PET-OMAD-S (machine-learned potential) predicts that HgZnSnSe4 in I-4 has an elastic constant C44 of 24.07 GPa, a highest zone-centre vibration of the computed cell of 227.1 cm⁻¹, a Poisson's ratio (Hill average) of 0.261, a longitudinal speed of sound in a polycrystal of 2.853 km/s, a transverse speed of sound in a polycrystal of 1.622 km/s and an elastic Debye temperature of 179.5 K.
PET-OMat-S+D3(BJ) (machine-learned potential) predicts that Ga2Al4AsPSb4 in P3m1 has an elastic constant C44 of 27.47 GPa, a highest zone-centre vibration of the computed cell of 424.8 cm⁻¹ and an energy of mixing from GaAl2PSb2 and GaAl2AsSb2 in the P3m1 structure of -0.570 meV/atom.
SevenNet-l3i5 (machine-learned potential) gives LuSi2NbO8 in I-4m2 an elastic constant C44 of 85.26 GPa, a Poisson's ratio (Hill average) of 0.316, a longitudinal speed of sound in a polycrystal of 7.711 km/s, a transverse speed of sound in a polycrystal of 4.003 km/s and an elastic Debye temperature of 598.0 K.
MACE-MPA-0 (machine-learned potential) predicts that HfNb5N6 in P-6m2 has an elastic constant C44 of 181.5 GPa.